HSE06 hybrid DFT predicts that a Si vacancy near the interface of SiO2 on 4H-SiC(1-100) (1.1 Å into the 4H-SiC from interface 2, at a site bonded to 3 C + 1 O) (remark: one site in one model; its rebonding leaves an atom further out short of a bond) has a net spin moment, q = -4 of 0.00 μB and a minimum O-C distance across the vacancy (q = -4) of 2.85 angstrom.